Calculated properties

- gas-phase ion-pair formation e⁻ + Si(NMe2)3(OiPr) → Si(NMe2)2(OiPr)⁺ + NMe2⁻ + e⁻: r2SCAN-D4//ωB97X-D3(BJ) (remark: not checked against measurements) thermochemical threshold E_th(0 K) 8.77 eV
- dissociative electron attachment to gas-phase WOBr yielding Br⁻ and WO: CCSD(T)//ωB97X-D3(BJ) (remark: not checked against measurements; some of this molecule's thresholds have a large triples correction; a ground state's spin is unsure) thermochemical threshold E_th(0 K) 0.46 eV
- the gas-phase dissociative ionization e⁻ + CH2(SiH3)2 → SiH3CHSiH3 + H⁺ + 2 e⁻, parent molecule: 1,3-disilapropane: ωB97M-V//ωB97X-D3(BJ) (remark: not checked against measurements) thermochemical threshold E_th(0 K) 17.66 eV
- the gas-phase dissociative electron attachment e⁻ + RhCp(CO)2 → RhCp(CO)⁻ + CO: r2SCAN-D4//ωB97X-D3(BJ) (remark: not checked against measurements) thermochemical threshold E_th(0 K) 0.97 eV